Q: What does HSE06 hybrid DFT give for Co1 Sn2 in I4/mcm, no. 140?
A: The density of states within about 0.2 eV of the Fermi level is 0.306 states/eV per atom.